- La2P (space group I41/amd): GGA-PBEsol elastic constant C33 60.45 GPa, elastic constant C44 15.87 GPa, Drude plasma energy (mean over directions) 3.499 eV, Drude plasma energy (in the basal plane) 3.553 eV, Drude plasma energy (along c) 3.390 eV, resistivity times mean free path, ρλ (mean over directions) 15.60 10⁻¹⁶ Ω m²
- scandium nitride (Sc3N2) (space group P-3m1): GGA-PBEsol elastic constant C33 231.9 GPa, elastic constant C44 46.81 GPa, Poisson's ratio (Hill average) 0.246, longitudinal speed of sound in a polycrystal 7.745 km/s, transverse speed of sound in a polycrystal 4.492 km/s, elastic Debye temperature 618.6 K
- scandium zinc germanide (Sc3Zn2Ge) (space group P-3m1): HSE elastic constant C33 175.4 GPa, elastic constant C44 37.21 GPa, Poisson's ratio (Hill average) 0.265, longitudinal speed of sound in a polycrystal 5.376 km/s, transverse speed of sound in a polycrystal 3.042 km/s, elastic Debye temperature 380.4 K
- Sn5Ge4Pb3 (space group P3m1): GGA-PBEsol elastic constant C33 83.32 GPa, elastic constant C44 17.63 GPa, Poisson's ratio (Hill average) 0.294, longitudinal speed of sound in a polycrystal 3.293 km/s, transverse speed of sound in a polycrystal 1.780 km/s, elastic Debye temperature 186.1 K
- Zr6PtBi2 (space group P-62m): HSE elastic constant C33 174.5 GPa, elastic constant C44 78.49 GPa, highest zone-centre vibration of the computed cell 219.9 cm⁻¹, Poisson's ratio (Hill average) 0.270, longitudinal speed of sound in a polycrystal 4.658 km/s, transverse speed of sound in a polycrystal 2.615 km/s
- nickel indium silicide (Ni3InSi2) (space group P6/mmm): GGA-PBEsol elastic constant C33 326.2 GPa, elastic constant C44 68.89 GPa, Drude plasma energy (mean over directions) 4.916 eV, Drude plasma energy (in the basal plane) 3.557 eV, Drude plasma energy (along c) 6.869 eV, resistivity times mean free path, ρλ (mean over directions) 14.60 10⁻¹⁶ Ω m²
- NbW3CN3 (space group P-6m2): GGA-PBEsol elastic constant C33 871.1 GPa, elastic constant C44 200.2 GPa, Poisson's ratio (Hill average) 0.245, longitudinal speed of sound in a polycrystal 7.100 km/s, transverse speed of sound in a polycrystal 4.128 km/s, elastic Debye temperature 628.0 K
- B2Al4P3As3 (space group P3m1): GGA-PBEsol elastic constant C33 232.9 GPa, elastic constant C44 36.92 GPa, Poisson's ratio (Hill average) 0.274, Vickers hardness (empirical estimate) 7.128 GPa, longitudinal speed of sound in a polycrystal 6.734 km/s, transverse speed of sound in a polycrystal 3.758 km/s
- Nb3Mo2Co intermetallic (space group P4/mmm): HSE elastic constant C33 404.6 GPa, elastic constant C44 24.11 GPa, Poisson's ratio (Hill average) 0.386, longitudinal speed of sound in a polycrystal 5.641 km/s, transverse speed of sound in a polycrystal 2.435 km/s, elastic Debye temperature 327.1 K
- MgSnSeO6 (space group P312): GGA-PBEsol elastic constant C33 155.6 GPa, elastic constant C44 40.06 GPa, Poisson's ratio (Hill average) 0.292, longitudinal speed of sound in a polycrystal 6.158 km/s, transverse speed of sound in a polycrystal 3.337 km/s, elastic Debye temperature 496.9 K
- ordered LaRuGe0.5Si0.5 (space group P4mm): GGA-PBEsol elastic constant C33 91.40 GPa, elastic constant C44 20.08 GPa, Poisson's ratio (Hill average) 0.285, longitudinal speed of sound in a polycrystal 4.164 km/s, transverse speed of sound in a polycrystal 2.282 km/s, elastic Debye temperature 274.2 K
- Ca2PI (space group R-3m): GGA-PBEsol elastic constant C33 57.17 GPa, elastic constant C44 20.98 GPa, Poisson's ratio (Hill average) 0.239, longitudinal speed of sound in a polycrystal 4.427 km/s, transverse speed of sound in a polycrystal 2.592 km/s, elastic Debye temperature 280.0 K